DFT results

r2SCAN predicts that Rb2PtF6 (P-3m1) (+1.5% shear strain between [11-20] and [1-100]) (remark: without LO-TO splitting) has an ω_max(Γ) of 586 cm⁻¹. PBEsol predicts that MnFeAuAl (F-43m) (remark: without LO-TO splitting) has an ω_max(Γ) of 288 cm⁻¹.